DFT results

When tetragonal Al3 Cu1 Ru2(110) surface (P4/mmm, no. 123) (8.6 Å thick film) is calculated with r2SCAN+SOC, the DOS within ~0.2 eV of E$_F$ is 0.450 states/eV per atom. We ran HSE06+D3 on monoclinic S3 Sb2 Sc2 Se3 (Pm, no. 6) and found that its E$_{mix}$ (ref. ScSbSe$_3$ and ScSbS$_3$, both P21/m) is 9.877 meV per atom. We ran DFT (r2SCAN) on the (101) surface of Pt2Ag3 (I4/mmm) (5.5 Å film) (remark: doubtful) and found that its DOS within ~0.2 eV of E$_F$ is 0.612 states/eV per atom. We ran DFT (PBEsol) on the Sn$_{Co}$ defect in rhombohedral Ca3 Co1 O6 Sc1 (R$\bar{3}$c, no. 167) (1 of 4 replaced) and found that its lattice parameter a is 9.190 Å, its length of lattice vector c is 10.59 Å, its average nearest-neighbor distance at the 6-coordinate dopant site is 2.048 Å and its relative change in volume per atom is 3.841 %. When orthorhombic Cd2 Se3 Zn1(010) surface (Imm2, no. 44) (6.3 Å thick film) is calculated with DFT-LDA (remark: doubtful: it includes the strain energy of another functional's geometry), the surface energy is 0.48 J m⁻². When the Pb$_{Mg}$ defect in cubic Mg1 Rh2 (Fd$\bar{3}$m, no. 227) (25% Pb substitution) is calculated with SG4, the DOS within ~0.4 eV of E$_F$ is 0.923 states/eV per atom. We ran DFT (r2SCAN) on the Sn$_{In}$ defect (site 1 of 4) in tetragonal Ga1 In9 Mg2 (P4/mmm, no. 123) (11.1% Sn substitution) and found that its DOS within ~0.4 eV of E$_F$ is 0.468 states/eV per atom. We ran PET-OMAD-S (machine-learned potential) on tetragonal C2 N1 Zr6(110) surface (P4$_2$/mnm, no. 136) (7.7 Å thick film) and found that its surface energy is 1.97 J m⁻².